With r²SCAN, we obtain for MgHf4C3 (R-3m) a volumetric mass density of 10.47 g cm⁻³, an E_compound − E_competing phases of 28 meV per atom, a crystal binding energy relative to isolated atoms of 7.09 eV per atom and a density of states at the Fermi energy of 0.34 per eV per atom. With r²SCAN+rVV10, we obtain for Ba2OBr2 (Ibam, #72) a volume of 31 Å³ per atom. Calculations on Ba2YPaO6 (Fm-3m, #225) with r²SCAN yield a conduction-band density of states effective mass of 42.20 mₑ, an energy separation to the next conduction band at the CBM of 0.53 eV, a hole DOS mass of 12.65 mₑ, a minimum eigenvalue of the hole effective-mass tensor of 1.07 mₑ, a largest principal effective mass of holes of 1.07 mₑ and a vertical energy spacing from the valence band edge to the next band below of 0.05 eV. Calculations on Ba2InSbO6 (Fm-3m) with r²SCAN, averaged at 300 K yield an avg. mh* of 2.07 mₑ. With r²SCAN+rVV10, we obtain for AcI3 (P63/m, #176) a volumetric mass density of 6.03 g cm⁻³, an E_compound − E_competing phases of -307 meV per atom and a crystal binding energy relative to isolated atoms of 3.89 eV per atom. Calculations on Pd6Ga2C (Fm-3m, #225) with GGA-PBEsol yield an E_form of -0.3 eV per atom. Calculations on ScZrP2 (P4/mmm, #123) with r²SCAN yield a r2SCAN electron-phonon resistivity at 300 K in the lowest-resistivity direction of 15.73 μΩ-cm, a maximum-to-minimum directional resistivity ratio from the r²SCAN functional of 1.31, a phonon contribution to the resistivity at 77 K (Ziman formula, r2SCAN meta-GGA) of 2.38 μΩ-cm, a temperature coefficient of resistivity (TCR) due to electron-phonon scattering at 300 K, calculated with r2SCAN of 0.381 % per K, a Drude mean free time of electrons at 300 K from the r2SCAN functional of 9.2 fs and a r2SCAN plasma frequency of 5.33 eV. With r²SCAN, we obtain for Li2S2 (P42/mnm, #136) an E_form of -1.1 eV per atom. Calculations on Cs2HgF4 (I4/mmm, #139) with HSE06, on the structure from r²SCAN, of the electrons alone, at long wavelengths yield a refractive index n (HSE06) of 1.555 and a birefringence Δn calculated with HSE06 of 0.007. Calculations on KAgTe (P4/nmm, #129) with HSE yield a calculated Eg of 1.7 eV. Calculations on NaLaOS (P4/nmm, #129) with r²SCAN+rVV10 yield a lowest optical phonon frequency of 64 cm^-1, a highest phonon frequency at Γ with the non-analytical term correction of 535 cm^-1 and a total bandwidth of hyperbolic dispersion of 264 cm^-1. With HSE, we obtain for In2GaAsTe3 (Pmm2, #25) a magnetic moment per atom of 0.0 μB/atom. Calculations on CsSrGaH6 (F-43m, #216) with the Bethe-Salpeter equation (on r²SCAN's bands) yield a Bethe-Salpeter binding energy Eb of the first singlet exciton of 0.584 eV, an energy of the first non-dark singlet exciton relative to the lowest singlet of 393 meV and an E(S1) − E(T1) of 402.5 meV. With r²SCAN, we obtain for Sc3SnN (Pm-3m, #221) a magnetic moment per atom of 0.0 μB/atom. Calculations on Ca2Pd2Pt2As3 (I-4m2, #119) with r²SCAN yield a magnetic moment per atom of 0.0 μB/atom. With GGA-PBEsol, we obtain for K2LaBrF4 (P4/mmm, #123) a volumetric mass density of 3.85 g cm⁻³. With r²SCAN, we obtain for Na2HfF6 (P21/c) an electronic part of the relative permittivity (εel) of 2.10, a lowest optical phonon frequency ω_opt(Γ) of 32 cm^-1 and a highest phonon frequency at Γ with the non-analytical term correction of 564 cm^-1. With r²SCAN, we obtain for NaRe3O9 (P-3m1) a volumetric mass density of 7.46 g cm⁻³, an E_compound − E_competing phases of 13 meV per atom, a crystal binding energy relative to isolated atoms of 5.61 eV per atom and a density of states at the Fermi energy of 0.24 per eV per atom. With r²SCAN, we obtain for SbPO4 (P21/m, #11) a magnetic moment per atom of 0.0 μB/atom. Calculations on BaAu (Pm-3m, #221) with linear response in PBEsol yield a dimensionless e-ph coupling constant of 0.53. Calculations on BAsO4 (P2/c, #13) with r²SCAN yield an electronic part of the relative permittivity (εel) of 3.02, a lowest optical phonon frequency of 84 cm^-1, a highest phonon frequency at Γ with the non-analytical term correction of 1151 cm^-1 and a spectral width with ε′ < 0 between 770 and 1250 cm⁻¹ of 155 cm^-1. With at 0 K, r²SCAN, we obtain for La2BiO4Cl (P4mm) a largest linear electro-optic coefficient at constant strain of 4.19 pm/V, a constant-strain EO figure of merit n³r in the most favorable direction of 38.2 pm/V and a max. n³r^S/ε (ε parallel to the field) of 1.72 pm/V. With r²SCAN, we obtain for TaRu3C (Pm-3m) a magnetic moment per atom of 0.0 μB/atom. Calculations on RbAsF6 (R-3) with HSE yield a calculated direct gap Eg^dir of 8.34 eV.